formula, space group, case, method, remark, result
Cs2RhBr5, No. 123, on the lattice of Cs2RhCl5, r²SCAN, doubtful, "near-Fermi-level density of states (DOS, window half-width ≈ 0.2 eV) 0.726 states/eV per atom"
Hf6CuTe2, P-62m, -, DFT-LDA, -, "near-Fermi-level density of states (DOS, window half-width ≈ 0.2 eV) 0.467 states/eV per atom"
ordered HfTe0.75Se1.25, No. 6, -, SevenNet-l3i5 (machine-learned potential), -, average volume per atom 27.9 Å³ per atom
BaPd2AsSb, No. 139, -, SG4, doubtful: it includes the strain energy of another functional's geometry, formation enthalpy -0.80 eV/atom
PtNi3O6, R3, -, MS1, not the ground state; doubtful: the gap is so narrow that the bands may be inverted, directionally averaged hole effective mass (harmonic mean) 0.796 mₑ
Co2NiCu, No. 11, +1.5% uniaxial strain along [100], PET-OMat-S (machine-learned potential), -, strain energy 1.613 meV atom⁻¹; uniaxial stress (tension positive) 3.109 GPa
USbAsO6, -, "2D form, +3% biaxial strain in its plane", r²SCAN, doubtful, IP 6.66 eV
Ag3TlGa2Te6, No. 82, -, r²SCAN, -, "second-order elastic constant C13 36.55 GPa; second-order elastic constant C33 54.30 GPa; second-order elastic constant C44 21.17 GPa; Poisson's ratio νH in the Hill approximation 0.338; isotropic aggregate VP 3.213 km s⁻¹; speed of sound (shear waves, polycrystal) 1.589 km s⁻¹"
YAl2GaN4, No. 65, -, HSE, -, calculated energy gap 3.26 eV
Zr5Al3C, P63/mcm, -, GGA-PBEsol, -, average volume per atom 18.2 Å³ per atom
Al4InP2Sb3, No. 44, "+1.5% uniaxial strain along [001], other dimensions held", GGA-PBEsol, -, directionally averaged hole effective mass (harmonic mean) 0.185 mₑ; strain energy 1.612 meV atom⁻¹; uniaxial stress (tension positive) 1.317 GPa
MoCo3NiSi7, Pmm2, -, PET-OMat-S (machine-learned potential), -, "Voigt–Reuss–Hill shear modulus 66.66 GPa; aggregate Young's modulus Y (VRH) 176.0 GPa; Poisson's ratio νH in the Hill approximation 0.320; isotropic aggregate VP 6.781 km s⁻¹; speed of sound (shear waves, polycrystal) 3.486 km s⁻¹; θD^el 490.3 K"
RbKSrCr2O8, No. 160, +1.5% biaxial strain in the (0001) plane, r²SCAN, -, me* 3.03 mₑ
SbGaN2, No. 164, -, r²SCAN, -, "near-Fermi-level density of states (DOS, window half-width ≈ 0.4 eV) 0.170 states/eV per atom; second-order elastic constant C11 292.1 GPa; second-order elastic constant C12 135.8 GPa; second-order elastic constant C13 6.56 GPa; second-order elastic constant C33 31.90 GPa; second-order elastic constant C44 -2.17 GPa"
B2PN, No. 35, Pmm2 order with 67% unlike pairs, rev-vdW-DF2, -, ΔE relative to the Amm2 configuration 13.99 meV atom⁻¹
CuAs2O6, No. 2, -0.8% uniaxial strain along [010], LMBJ, -, maximum spin magnetic moment on a single atom 0.811 μB
Cu6Hf2ZrAs6, P-31m, -, GGA-PBEsol, -, average volume per atom 16.6 Å³ per atom
Ba4CuAuAs2, P4/mmm, -, rSCAN, -, me* 0.16 mₑ
C18H10Cl2, No. 2, at 4 GPa, DFT-LDA, doubtful, me* 4.17 mₑ
MgY2, No. 139, -, SevenNet-0 (machine-learned potential), -, "second-order elastic constant C44 11.31 GPa; Poisson's ratio νH in the Hill approximation 0.409; isotropic aggregate VP 3.703 km s⁻¹; speed of sound (shear waves, polycrystal) 1.453 km s⁻¹; θD^el 159.0 K"
PdPt3Si4, No. 2, -1.5% uniaxial strain along [100], HSE, -, "near-Fermi-level density of states (DOS, window half-width ≈ 0.4 eV) 0.197 states/eV per atom; strain energy 2.392 meV atom⁻¹; uniaxial stress (tension positive) -3.314 GPa"
CaNi2Sb2O4Se2, I4/mmm, -, rev-vdW-DF2, -, "near-Fermi-level density of states (DOS, window half-width ≈ 0.4 eV) 0.509 states/eV per atom"
hübnerite (MnWO4), -, -, SCAN, -, magnetic moment per atom 0.83 μB per atom
La3TiSb5, No. 193, -, HSE, -, calculated energy gap 0.00 eV
CrNi3S4, No. 215, -, GGA-PBEsol, -, "near-Fermi-level density of states (DOS, window half-width ≈ 0.2 eV) 1.096 states/eV per atom"
SiZr3O8, No. 115, -, DFT-LDA, doubtful: it includes the strain energy of another functional's geometry, formation enthalpy -3.37 eV/atom
SrNbS3, Pm-3m, -, r2SCAN+SOC, -, formation enthalpy -1.58 eV/atom
Hf3Cr2In3, No. 71, no spin, vdW-DF-cx, doubtful: it includes the strain energy of another functional's geometry, energy relative to the FM-initialized state 98.12 meV per Cr atom
AgTlRuF6, No. 216, -, SevenNet-l3i5 (machine-learned potential), -, average volume per atom 16.5 Å³ per atom
RbCoC4O4, I-4, -, r²SCAN, -, crystal density 2.456 g cm⁻³; mean nearest-neighbour (NN) spacing 1.403 Å; a 8.237 Å; c 5.110 Å; mean bond length between the Rb site and its 4 nearest neighbours 2.933 Å
Y4Ti3O12, No. 148, -, GGA-PBEsol, -, me* 1.67 mₑ
Zr5Te4, I4/m, +3% uniaxial strain along [100], MS-PBEl, -, "near-Fermi-level density of states (DOS, window half-width ≈ 0.2 eV) 0.623 states/eV per atom"